First-principles data

a (0001)-oriented Li8Pb3 surface (R-3m) was studied in r2SCAN, where its surface energy γ equals 0.5 J/m².
Within r2SCAN+rVV10, a (1 0 3)-oriented ScZr2N3 surface (Immm) is found to have a surface energy γ of 1.8 J/m².
Within r2SCAN, a (3 1 1)-oriented Ir2BeAl surface (Fm-3m) is found to have a surface energy γ of 3.0 J/m².
Within r2SCAN, the (11-1) surface of GaAl31Sb16P16 (C2) is found to have a surface energy γ of 0.8 J/m².
a (1 0 0)-oriented NbGaGe surface (Fdd2) was studied in r2SCAN+rVV10, where its surface energy γ equals 2.1 J/m².
a (01-12)-oriented K3BaPt8 surface (R3m) was studied in r2SCAN, where its surface energy γ equals 0.9 J/m².
Within r2SCAN, a (3 3 1)-oriented TiIrSn surface (F-43m) is found to have a surface energy γ of 1.5 J/m².
Within r2SCAN, a (-1 1 1)-oriented LuMoO4 surface (P-1) is found to have a surface energy γ of 1.0 J/m².
a (1 0 2)-oriented Pd7InGe2 surface (I4/mmm) was studied in r2SCAN, where its surface energy γ equals 1.3 J/m².
Within r2SCAN, a (1 1 0)-oriented Hf3Al2N surface (P4132) is found to have a surface energy γ of 2.0 J/m².
Within r2SCAN, the (107) surface of Ca2Pt7AlAs3 (I-4m2) is found to have a surface energy γ of 1.1 J/m².
The (2 0 1) surface plane of NbSe3 (niobium triselenide) (P21/m) was studied in r2SCAN+rVV10, where its surface energy γ equals 0.2 J/m².
Within r2SCAN, a (0 0 1)-oriented NdCo2Ge2 surface (I4/mmm) is found to have a surface energy γ of 1.4 J/m².
Within r2SCAN, a (1 0 0)-oriented La2NiSn4 surface (Amm2) (no spin) is found to have a surface energy γ of 0.9 J/m².
Within r2SCAN, a (2 0 1)-oriented Ca8Mg8SbO4(AsO4)7F8 surface (C2) (remark: may be polar) is found to have a surface energy γ of 0.8 J/m².
Within r2SCAN, a (0 0 1)-oriented Pd2TlPb3 surface (Fmm2) is found to have a surface energy γ of 0.5 J/m².
Within r2SCAN, a (1 1 2)-oriented ZrTi2Ga4 surface (I4/mmm) is found to have a surface energy γ of 1.6 J/m².
Within r2SCAN, a (1 1 1)-oriented chalcopyrite copper gallium telluride surface (remark: may be polar) is found to have a surface energy γ of 0.5 J/m².
Within r2SCAN, the (001) surface of YCo9Si4 (I4/mcm) is found to have a surface energy γ of 2.4 J/m².
a (21-30)-oriented Er3GeN2 surface (P63/mmc) was studied in r2SCAN, where its surface energy γ equals 1.5 J/m².
The (111) surface of FeSi2 (P4/mmm) was studied in r2SCAN, where its surface energy γ equals 1.9 J/m².
The (1 0 0) surface plane of NdFeO3 (neodymium orthoferrite) (Pnma) was studied in r2SCAN+U+rVV10, where its surface energy γ equals 1.6 J/m².
Within r2SCAN, a (1 0 0)-oriented Sc2Ir5BeB2 surface (P4/mbm) is found to have a surface energy γ of 2.7 J/m².
Within r2SCAN, the (21-30) surface of Ca5Ni9As7 (P-6) (no spin) is found to have a surface energy γ of 0.9 J/m².
Within r2SCAN, a (1 1 0)-oriented Sr23Hf4RuO32 surface (Cmmm) is found to have a surface energy γ of 0.7 J/m².
a (0001)-oriented Ba2CuZn surface (P63/mmc) was studied in r2SCAN+rVV10, where its surface energy γ equals 0.3 J/m².
Within r2SCAN, the (111) surface of Zr4Pt2C (Fd-3m) is found to have a surface energy γ of 1.9 J/m².
The (2 1 1) surface plane of Mo3Sb7 (molybdenum antimonide) (Im-3m) was studied in r2SCAN, where its surface energy γ equals 0.9 J/m².
The (011) surface of Cs2Cd2O3 (P21/c) was studied in r2SCAN, where its surface energy γ equals 0.3 J/m².
Within r2SCAN, the (210) surface of YPtZn (Pnma) is found to have a surface energy γ of 1.2 J/m².
a (10-12)-oriented PrNi4B surface (P6/mmm) (no spin) was studied in RPBE, where its surface energy γ equals 1.5 J/m².
a (01-18)-oriented V5Ga2C3 surface (R-3m) was studied in PBEsol, where its surface energy γ equals 2.5 J/m².